r²SCAN+rVV10//rev-vdW-DF2 run on the reaction Mo((CH3)3CN)2(N(CH3)2)2(g) + 2/3 (CH3)2NNH2(g) → Mo(s) + 8/3 CH3C(CH3)NH(g) + 5/3 HN(CH3)2(g) + CH3NCH2(g) (remark: this method missed its lab check, putting depositions too far uphill) finished: electronic reaction energy = 1.90 eV, reaction free energy with each gas at 1 bar (200 °C) = -1.27 eV, reaction free energy with each gas at 1 bar (300 °C) = -1.89 eV, reaction free energy with each gas at 1 bar (400 °C) = -2.49 eV